DFT results

RPBE gives Mo substituting for Co at the Σ11 (113)[11̄0] symmetric tilt grain boundary in fluorite CoSi₂ (segregant areal density 1.07 nm^-2) (remark: not checked against measurements) a lowest segregation energy relative to the same kind of site in bulk CoSi₂ (negative if bound) of -1.51 eV.